First-principles data

* LaDyO3 (lanthanum dysprosium oxide) (space group Pnma): r2SCAN (on a learned potential's structures, which DFT didn't relax again where its forces were small, with any size correction from that potential's own relaxations) migration barrier for O by vacancies along the easiest path 0.51 eV
* Ta3O6N (space group Cm): r2SCAN (on a learned potential's structures, which DFT didn't relax again where its forces were small, with any size correction from that potential's own relaxations) (remark: here with no correction for the supercell's size) migration barrier for O by vacancies along the easiest path 0.94 eV
* Al2MoO6 (space group P42/mnm): r2SCAN+U (on a learned potential's structures, which DFT didn't relax again where its forces were small, with any size correction from that potential's own relaxations) migration barrier for O by vacancies along the easiest path 1.33 eV